First-principles data

barium calcium copper oxide (BaCaCu$_{2}$O$_{4}$) (Amm2)
functional: PBE
formation enthalpy: -1.64 eV/atom

Ni4GeSi3 (Pm)
functional: PBE
formation enthalpy: -0.44 eV/atom

TiSiC<sub>2</sub> (#156)
functional: PBEsol
formation enthalpy: -0.13 eV/atom

PdBi (#221)
functional: revPBE
remark: doubtful: it includes the strain energy of another functional's geometry
formation enthalpy: -0.22 eV/atom

Cr2CoPb (Fm-3m)
functional: PBE
formation enthalpy: 0.63 eV/atom

PtSiCSn (#156)
functional: SevenNet-l3i5 (machine-learned potential)
remark: doubtful: it includes the strain energy of another functional's geometry
formation enthalpy: 0.13 eV/atom

Zr3GeO8 (Immm)
functional: PBEsol
remark: doubtful: it includes the strain energy of another functional's geometry
formation enthalpy: -2.99 eV/atom

NbRu<sub>2</sub>CN<sub>2</sub> (#6)
functional: PBEsol
formation enthalpy: -0.01 eV/atom

CoZrP (#216)
functional: PET-OMat-S (machine-learned potential)
formation enthalpy: -1.00 eV/atom

WMoSSe3 (P3m1)
functional: rev-vdW-DF2
remark: doubtful: it includes the strain energy of another functional's geometry
formation enthalpy: -0.69 eV/atom

CuAsSe<sub>2</sub> (#115)
functional: PET-OMat-S (machine-learned potential)
formation enthalpy: -0.02 eV/atom
observed: CuAsSe2 (phase not stated): formation enthalpy -0.191 eV/atom (298 K, EMF)

In2GaAlN4 (Ama2)
functional: PET-OMat-S (machine-learned potential)
formation enthalpy: -0.42 eV/atom

CaCdMg<sub>2</sub>Se<sub>4</sub> (#8)
functional: SevenNet-0 (machine-learned potential)
formation enthalpy: -1.21 eV/atom

Sb<sub>2</sub>Sr<sub>2</sub>CdFe<sub>2</sub>O<sub>8</sub> (#139)
functional: optB88-vdW
remark: doubtful: it includes the strain energy of another functional's geometry
formation enthalpy: -1.80 eV/atom

Ni<sub>2</sub>RbAs<sub>2</sub> (#139)
functional: SevenNet-0 (machine-learned potential)
remark: doubtful: it relaxed to a cell whose proportions differ from the given one's by over 8%
formation enthalpy: -0.41 eV/atom

GaInLi<sub>2</sub>O<sub>4</sub> (#187)
functional: MACE-MPA-0 (machine-learned potential)
formation enthalpy: -1.79 eV/atom

ZnNiSc (#63)
functional: PET-OMat-S (machine-learned potential)
formation enthalpy: -0.48 eV/atom

gallium nitride
functional: LDA
remark: doubtful: it includes the strain energy of another functional's geometry
formation enthalpy: -0.79 eV/atom
observed: formation enthalpy -160 kJ/mol

NH4CdCl3-type rubidium lead iodide
functional: PET-OMAD-S+D3(BJ) (machine-learned potential)
formation enthalpy: -1.30 eV/atom

ordered W<sub>0.25</sub>Mo<sub>0.75</sub>N (#187)
functional: PBEsol
formation enthalpy: -0.58 eV/atom

AlB<sub>7</sub>N<sub>8</sub> (#44)
functional: SevenNet-0 (machine-learned potential)
remark: doubtful: it includes the strain energy of another functional's geometry
formation enthalpy: -1.06 eV/atom

Fe<sub>2</sub>BiTiO<sub>6</sub> (#146)
functional: PBEsol
formation enthalpy: -1.74 eV/atom

Ge3SSe2 (P-3m1)
functional: SCAN
remark: doubtful: it includes the strain energy of another functional's geometry
formation enthalpy: -0.17 eV/atom

Co3Ag3Sb2 (P4mm)
functional: PBEsol
formation enthalpy: 0.16 eV/atom

GeSiN2O (Cc)
functional: r²SCAN
formation enthalpy: -1.24 eV/atom

ZnCdMg<sub>2</sub>Se<sub>4</sub> (#12)
functional: SevenNet-l3i5 (machine-learned potential)
formation enthalpy: -0.80 eV/atom

half-Heusler PtTiGe
functional: PBE
formation enthalpy: -0.87 eV/atom

rocksalt aluminum arsenide
functional: PBEsol
formation enthalpy: -0.23 eV/atom
observed: AlAs (zincblende, F-43m): formation enthalpy -116.3 kJ/mol (300 K)

Mg3Zn2O5 (R-3m)
functional: LDA
remark: doubtful: it includes the strain energy of another functional's geometry
formation enthalpy: -2.31 eV/atom

W2O3Se3 (Cmm2)
functional: r²SCAN
remark: doubtful: it includes the strain energy of another functional's geometry
formation enthalpy: -1.06 eV/atom

In2Ga3AlAs6 (Cm)
functional: PET-MAD-S 1.6 (machine-learned potential)
formation enthalpy: -0.42 eV/atom

Ge<sub>2</sub>SiN<sub>4</sub> (#6)
functional: SevenNet-l3i5+D3(BJ) (machine-learned potential)
formation enthalpy: -0.52 eV/atom